| Crystal | Symmetry | Functional | Width of the energy range where the principal components of Re ε differ in sign [eV] | Absorptive part ε2 of the interband dielectric function averaged from 800 to 2500 nm |
|---|---|---|---|---|
| tetragonal Ga2InSr2 | P4/mbm | r²SCAN | 0.19 | 25 |
| tetragonal MnLaC | P4/nmm | r²SCAN+rVV10 | 0.00 | 30 |
| La3ZrAs4 | Cmmm | r²SCAN+rVV10 | 0.00 | 3.3 |
| ZrNiAl2 | Cmcm | r²SCAN | 0.00 | 29 |
| orthorhombic Pt2CoS4 | Imma | r²SCAN | 0.00 | 14 |
| orthorhombic Co5Mn3 | Cmmm | r²SCAN | 0.00 | 38 |
| Mg2ZnIn | P4/mmm | r²SCAN | 0.00 | 19 |
| monoclinic AlNb4Ta | C2/m | r²SCAN | 0.00 | 58 |
| Ni5Ir4Si4 | I4/m | r²SCAN | 0.00 | 42 |
| rhombohedral GaPtO2 | R-3m | r²SCAN | 1.30 | 7.2 |
| rhombohedral Cu15Pd2La2 | R-3m | r²SCAN | 0.00 | 55 |
| orthorhombic GaMg4Ba | Pmma | r²SCAN | 0.00 | 36 |
| orthorhombic BiPbAu2 | Amm2 | r²SCAN | 0.00 | 45 |
| trigonal Ga6PtCa2 | P-3m1 | r²SCAN | 0.00 | 52 |
| Zr2AuAl | P4/mmm | r²SCAN | 0.00 | 35 |
| hexagonal Ni4LaCaSi2 | P-6m2 | r²SCAN | 0.21 | 22 |